Simulation summary

ordered TiIn<sub>0.5</sub>Ga<sub>0.5</sub>(110) surface (P4/mmm), film thickness 4.1 Å
functional: r²SCAN-L
work function: 4.08 eV

Sr<sub>2</sub>BiF<sub>2</sub> (I4/mmm)
functional: rev-vdW-DF2
N(E) within ~0.2 eV of E<sub>F</sub>: 0.150 states/eV per atom

Hf2MoZn2 (Cmmm), (100) surface, 3.6 Å film
functional: GGA-PBEsol
calculated bandgap: 0.00 eV

GdV<sub>2</sub>O<sub>4</sub> (I4<sub>1</sub>/amd)
functional: PBEsol+DMFT
remark: not the ground state
largest lasting magnetic moment of any d shell in the paramagnetic regime: 2.249 Bohr magnetons
largest unscreened (instantaneous) d-shell local moment: 2.494 Bohr magnetons

Rb<sub>2</sub>ReI<sub>6</sub>(111) surface (Fm-3m), film thickness 19.4 Å
functional: HSE06 hybrid DFT
remark: not the ground state
calculated bandgap: 2.14 eV

HfNb<sub>2</sub>Si<sub>2</sub>, slab model of the (100) surface, ~10 Å thick, indexed on the ordered crystal's axes
functional: r2SCAN meta-GGA
work function: 4.15 eV

Hg4S3Se (Pm)
functional: r2SCAN meta-GGA
atomic volume: 26.9 Å3/atom

LaRhSb<sub>2</sub> (C2/m), neutral vacant La site (Va<sub>La</sub>), supercell of 32 atoms
functional: HSE06 hybrid DFT
N(E) within ~0.4 eV of E<sub>F</sub>: 0.538 states/eV per atom

LuVO<sub>3</sub> perovskite(100) surface, film thickness 8.3 Å
functional: HSEsol
remark: doubtful: the result may have an error that comes from the set-up or the analysis
max. atomic spin moment m<sub>s</sub>: 1.611 Bohr magnetons

FrRb<sub>2</sub>Br<sub>3</sub> (P-3m1), neutral Fr on the Rb site (Fr<sub>Rb</sub>), 24 atoms per supercell, pure elements as reference
functional: PET-MAD-S 1.6 (machine-learned potential)
energy of formation: 0.37 eV

CsVSe<sub>2</sub>(001) surface (C2/c), film thickness 10.6 Å
functional: r2SCAN meta-GGA
CBM depth below vacuum: 3.93 eV

KSrBrI2 (Cmcm), S substituting for Br, 25% S
functional: HSE06 hybrid DFT
remark: doubtful
max. atomic spin moment m<sub>s</sub>: 0.797 Bohr magnetons

Sc<sub>4</sub>C<sub>2</sub>SbTe(11-20) surface (P-6m2), film thickness 5.2 Å
functional: HSE06 hybrid DFT
remark: doubtful: it includes the strain energy of another functional's geometry
E<sub>surf</sub>: 1.35 J/m²

Ta<sub>3</sub>W<sub>3</sub>Mo<sub>2</sub>(010) surface (Immm), film thickness 11.3 Å
functional: EAM (force field)
E<sub>surf</sub>: 2.24 J/m²

Rh2O3(II)-type Ga<sub>2</sub>O<sub>3</sub>
functional: TM
remark: doubtful: it includes the strain energy of another functional's geometry
formation energy: -1.93 eV/atom
observed: Ga2O3 (monoclinic, C2/m): formation enthalpy -1089.1 kJ/mol (298 K)

In<sub>4</sub>Sn<sub>2</sub>GaBi (P-4m2)
functional: GGA-PBEsol
formation energy: 0.03 eV/atom

V<sub>2</sub>NbTa<sub>2</sub>C<sub>5</sub>(110) surface (I4/mmm), film thickness 4.3 Å
functional: HSE06 hybrid DFT
work function: 3.34 eV

Sr<sub>2</sub>CuO<sub>2</sub>ClI(100) surface (I4mm), film thickness 7.9 Å
functional: HISS
work function: 4.66 eV

Pd<sub>2</sub>Ge (P31m), Ge-site Mn (Mn<sub>Ge</sub>) (site 1 of 2), on 1 of 9 sublattice sites
functional: MACE-MPA-0 (machine-learned potential)
energy of substitution: 1.53 eV

HfFe<sub>4</sub>Ge<sub>2</sub>(100) surface (P4<sub>2</sub>/mnm), film thickness 3.5 Å
functional: r²SCAN+rVV10
remark: doubtful: it includes the strain energy of another functional's geometry
E<sub>surf</sub>: 2.10 J/m²

Y<sub>2</sub>PdAs<sub>2</sub> (P6<sub>3</sub>mc), Pd-site Ni (Ni<sub>Pd</sub>), on 1 of 8 sublattice sites
functional: AM05
N(E) within ~0.4 eV of E<sub>F</sub>: 0.254 states/eV per atom

MgLa2GeO6 (R-3), Cd substituting for La, 1 in 6
functional: HLE16
remark: doubtful
net spin magnetization integrated over the cell: 0.009 Bohr magnetons
max. atomic spin moment m<sub>s</sub>: 0.049 Bohr magnetons

Ni8Al (I4/mmm), (001) surface, 5.2 Å film
functional: HISS
remark: doubtful: the cells may be in different spin or electronic states, so their differences needn't come from the stated change
N(E) within ~0.2 eV of E<sub>F</sub>: 0.190 states/eV per atom
near-E<sub>F</sub> spin polarization: -4.52 %
max. atomic spin moment m<sub>s</sub>: 0.960 Bohr magnetons

cinnabar (HgS) (P3221), Cd substituting for Hg, 8.33% Cd
functional: SCAN0
remark: doubtful: differences from other cells or methods may come from unequal k-meshes, smearings or other settings
calculated largest E<sub>g</sub> near the Fermi energy: 2.995 eV
calculated E<sub>gap</sub> (HOMO-LUMO): 2.995 eV
observed: undoped HgS (cinnabar (alpha), P3121): band gap 2.1 eV (direct)